Calculated properties

| crystal | symmetry | system | functional | remark | result |
|---|---|---|---|---|---|
| H2VO3 | C2/c, No. 15 | Ta_V, 25% Ta | r2SCANh | - | calculated gap between filled and empty levels 0.000 eV; net spin moment of the cell 4 μB; largest spin moment on one atom 1.189 μB |
| KNaEuNbO5 | P4/nmm | W substituting for Nb, 1 in 4 | PBE0 | - | calculated gap between filled and empty levels 0.721 eV; net spin moment of the cell 25 μB; largest spin moment on one atom 6.225 μB |
| InGaPSb | P-4m2 | Ge substituting for Sb (next to 4 Ga), 1 in 8 | PBEsol | - | calculated gap between filled and empty levels 0.000 eV |
| BiTaO4 | P-1 | Ge substituting for Bi (site 2 of 2), 1 in 4 | PBEsol | - | calculated gap between filled and empty levels 0.521 eV |
| M-yttrium tantalate | - | As_O (3-fold site), 1 in 16 | rev-vdW-DF2 | - | calculated gap between filled and empty levels 0.344 eV |
| RbK3Cu2As2 | Pm | neutral As vacancy (8-fold site), 32-atom cell | RS-DDH | doubtful | calculated gap between filled and empty levels 0.920 eV |
| In4Al3As7 | Imm2, No. 44 | S_As (next to 3 Al and 1 In), 1 in 14 | SOGGA | - | calculated gap between filled and empty levels 0.000 eV |
| Bi4Sb2Se4Te5 | P1, No. 1 | P_Sb (next to 4 Se and 2 Te), 1 in 4 | LDA | - | calculated gap between filled and empty levels 0.159 eV |